Calculated properties

Task: estimate the MACE-MPA-0 (machine-learned potential) result for tetragonal Yb4Bi2O (space group I4/mmm, tetragonal).
Answer: shear modulus (Hill average) 41.17 GPa, Young's modulus (Hill average) 101.2 GPa, elastic constant C11 125.3 GPa, elastic constant C12 36.80 GPa, elastic constant C13 33.13 GPa and elastic constant C33 107.1 GPa

Task: estimate the r²SCAN result for tetragonal CuAlBr4 (copper(I) tetrabromoaluminate) (space group I-4, tetragonal) (using the CuGaBr4 cell parameters).
Answer: shear modulus (Hill average) 7.23 GPa, Young's modulus (Hill average) 17.49 GPa, elastic constant C11 15.66 GPa, elastic constant C12 2.69 GPa and elastic constant C13 9.77 GPa

Q: What does MACE-MPA-0 (machine-learned potential) give for tetragonal LaNiNb2O7F (space group P4/mmm, tetragonal)?
A: The shear modulus (Hill average) is 32.65 GPa, the Young's modulus (Hill average) is 89.78 GPa, the elastic constant C11 is 208.3 GPa, the elastic constant C12 is 13.89 GPa, the elastic constant C13 is 110.5 GPa and the elastic constant C33 is 264.4 GPa.

Task: estimate the PET-MAD-S 1.6 (machine-learned potential) result for RbK4CuBi2 (space group R-3m).
Answer: shear modulus (Hill average) 5.29 GPa, Young's modulus (Hill average) 14.35 GPa, elastic constant C11 30.97 GPa, elastic constant C12 10.74 GPa, elastic constant C13 5.36 GPa and elastic constant C33 44.91 GPa

Task: estimate the MACE-MPA-0 (machine-learned potential) result for orthorhombic ordered SrMgSi0.5Ge0.5 (space group Pmc21, orthorhombic).
Answer: shear modulus (Hill average) 28.62 GPa, Young's modulus (Hill average) 70.12 GPa, Poisson's ratio (Hill average) 0.225, longitudinal speed of sound in a polycrystal 4.806 km/s, transverse speed of sound in a polycrystal 2.863 km/s and elastic Debye temperature 319.6 K

Q: What does PET-MAD-S 1.6 (machine-learned potential) give for orthorhombic GaSc2B2P4N (space group Imm2, orthorhombic)?
A: The shear modulus (Hill average) is 51.31 GPa, the Young's modulus (Hill average) is 128.7 GPa, the Poisson's ratio (Hill average) is 0.254, the longitudinal speed of sound in a polycrystal is 6.928 km/s, the transverse speed of sound in a polycrystal is 3.980 km/s and the elastic Debye temperature is 518.4 K.

Q: What does MACE-MPA-0 (machine-learned potential) give for trigonal Cd5ZnS5Te (space group P3m1, trigonal)?
A: The shear modulus (Hill average) is 14.41 GPa, the Young's modulus (Hill average) is 39.19 GPa, the elastic constant C11 is 62.77 GPa, the elastic constant C12 is 37.36 GPa, the elastic constant C13 is 33.86 GPa and the elastic constant C33 is 87.71 GPa.

Q: What does MACE-MPA-0 (machine-learned potential) give for cubic LiHfRhGe (space group F-43m, cubic)?
A: The shear modulus (Hill average) is 67.41 GPa, the Young's modulus (Hill average) is 179.8 GPa, the elastic constant C11 is 222.3 GPa, the elastic constant C12 is 159.5 GPa, the elastic constant C44 is 111.7 GPa and the Poisson's ratio (Hill average) is 0.334.

Task: estimate the MACE-MPA-0 (machine-learned potential) result for tetragonal MoCo2Ti (space group I4/mmm, tetragonal).
Answer: shear modulus (Hill average) 59.19 GPa, Young's modulus (Hill average) 161.0 GPa, elastic constant C11 232.6 GPa, elastic constant C12 180.3 GPa, elastic constant C13 147.4 GPa and elastic constant C33 313.8 GPa

Q: What does PET-OMat-S (machine-learned potential) give for tetragonal ordered Ga0.2Al0.8As0.8Sb0.2 (space group I-4m2, tetragonal)?
A: The shear modulus (Hill average) is 36.18 GPa, the Young's modulus (Hill average) is 90.75 GPa, the elastic constant C11 is 116.1 GPa, the elastic constant C12 is 23.70 GPa, the elastic constant C13 is 44.87 GPa and the elastic constant C33 is 94.04 GPa.

Task: estimate the MACE-MPA-0 (machine-learned potential) result for tetragonal ZrCrIr6 (space group P4/mmm, tetragonal).
Answer: shear modulus (Hill average) 173.5 GPa, Young's modulus (Hill average) 435.3 GPa, elastic constant C11 530.3 GPa, elastic constant C12 144.0 GPa, elastic constant C13 210.6 GPa and elastic constant C33 463.9 GPa

Q: What does SevenNet-l3i5 (machine-learned potential) give for hexagonal EuNi2Ga (space group P63/mmc, hexagonal)?
A: The shear modulus (Hill average) is 32.37 GPa, the Young's modulus (Hill average) is 84.41 GPa, the elastic constant C11 is 157.6 GPa, the elastic constant C12 is 70.78 GPa, the elastic constant C13 is 30.11 GPa and the elastic constant C33 is 99.61 GPa.

Task: estimate the SevenNet-l3i5 (machine-learned potential) result for Sr3RhC3P2N (space group Pm).
Answer: shear modulus (Hill average) 10.33 GPa, Young's modulus (Hill average) 27.94 GPa, Poisson's ratio (Hill average) 0.353, longitudinal speed of sound in a polycrystal 3.630 km/s, transverse speed of sound in a polycrystal 1.732 km/s and elastic Debye temperature 203.8 K

Task: estimate the PET-OMat-S (machine-learned potential) result for monoclinic HfTaNb2W4 (space group C2/m, monoclinic).
Answer: shear modulus (Hill average) 54.81 GPa, Young's modulus (Hill average) 151.4 GPa, Poisson's ratio (Hill average) 0.381, longitudinal speed of sound in a polycrystal 4.326 km/s, transverse speed of sound in a polycrystal 1.894 km/s and elastic Debye temperature 245.7 K

Task: estimate the PET-OMAD-S (machine-learned potential) result for Hf4Mo (space group C2/m).
Answer: shear modulus (Hill average) 28.73 GPa, Young's modulus (Hill average) 78.60 GPa, energy relative to the R-3m structure 6.84 meV/atom, Poisson's ratio (Hill average) 0.368, longitudinal speed of sound in a polycrystal 3.204 km/s and transverse speed of sound in a polycrystal 1.465 km/s

Q: What does SevenNet-0 (machine-learned potential) give for InAl4P2As3 (space group I-4m2)?
A: The shear modulus (Hill average) is 30.87 GPa, the Young's modulus (Hill average) is 80.95 GPa, the elastic constant C11 is 121.5 GPa, the elastic constant C12 is 39.25 GPa, the elastic constant C13 is 55.06 GPa and the elastic constant C33 is 102.2 GPa.

Task: estimate the GGA-PBEsol result for monoclinic CaPbHgO2Cl2 (space group Cm, monoclinic).
Answer: shear modulus (Hill average) 17.47 GPa, Young's modulus (Hill average) 46.66 GPa, Poisson's ratio (Hill average) 0.335, longitudinal speed of sound in a polycrystal 3.313 km/s and transverse speed of sound in a polycrystal 1.649 km/s

Task: estimate the PET-OMat-S (machine-learned potential) result for HgZn2SeTe2 (space group P3m1).
Answer: shear modulus (Hill average) 17.83 GPa, Young's modulus (Hill average) 46.71 GPa, elastic constant C11 66.16 GPa, elastic constant C12 27.61 GPa, elastic constant C13 25.48 GPa and elastic constant C33 80.15 GPa

Q: What does PET-MAD-S 1.6+D3(BJ) (machine-learned potential) give for monoclinic GeBiSe (space group C2/m, monoclinic)?
A: The shear modulus (Hill average) is 9.28 GPa, the Young's modulus (Hill average) is 24.24 GPa and the Poisson's ratio (Hill average) is 0.305.

Q: What does PET-OMAD-S (machine-learned potential) give for tetragonal La2YScGa4 (space group P4/mmm, tetragonal)?
A: The shear modulus (Hill average) is 21.84 GPa, the Young's modulus (Hill average) is 58.83 GPa, the elastic constant C11 is 109.0 GPa, the elastic constant C12 is 19.14 GPa, the elastic constant C13 is 60.75 GPa and the elastic constant C33 is 81.60 GPa.

Q: What does PET-OMat-S (machine-learned potential) give for orthorhombic TaAu3 (space group Pmmn, orthorhombic)?
A: The shear modulus (Hill average) is 54.63 GPa, the Young's modulus (Hill average) is 147.9 GPa, the Poisson's ratio (Hill average) is 0.353, the longitudinal speed of sound in a polycrystal is 3.644 km/s, the transverse speed of sound in a polycrystal is 1.736 km/s and the elastic Debye temperature is 223.2 K.

Q: What does MACE-MPA-0 (machine-learned potential) give for rhombohedral VGaO3 (space group R3c, rhombohedral)?
A: The shear modulus (Hill average) is 67.91 GPa, the Young's modulus (Hill average) is 182.1 GPa, the elastic constant C11 is 328.1 GPa, the elastic constant C12 is 176.8 GPa, the elastic constant C13 is 126.2 GPa and the elastic constant C33 is 239.8 GPa.

Q: What does MACE-MPA-0 (machine-learned potential) give for orthorhombic BaIr2Cd5 (space group Immm, orthorhombic)?
A: The shear modulus (Hill average) is 22.46 GPa, the Young's modulus (Hill average) is 57.93 GPa, the Poisson's ratio (Hill average) is 0.290, the longitudinal speed of sound in a polycrystal is 2.883 km/s, the transverse speed of sound in a polycrystal is 1.569 km/s and the elastic Debye temperature is 179.0 K.

Task: estimate the MACE-MPA-0 (machine-learned potential) result for tetragonal Zr2MnIr2RuAl2 (space group P-4m2, tetragonal).
Answer: shear modulus (Hill average) 77.61 GPa, Young's modulus (Hill average) 204.1 GPa, elastic constant C11 304.0 GPa, elastic constant C12 97.62 GPa, elastic constant C13 150.6 GPa and elastic constant C33 249.9 GPa